Within HSE06, a Si(Y)-V(O) pair in bixbyite Y₂O₃ (charge +2, spin 1/2, on the Y site with 6 O at a mean 2.28 Å, about C1 symmetry, nucleus: O with 4 Y at 2.19 to 2.34 Å, 2.19 Å from the atom with the most spin) is found to have a ¹⁷O A-tensor eigenvalue of smallest magnitude of -14.6 MHz, a ¹⁷O A-tensor eigenvalue of intermediate magnitude of -15.5 MHz, a ¹⁷O A-tensor eigenvalue of largest magnitude of -28.9 MHz and a core correction A1c to the ¹⁷O Fermi-contact hyperfine coupling of 3.18 MHz.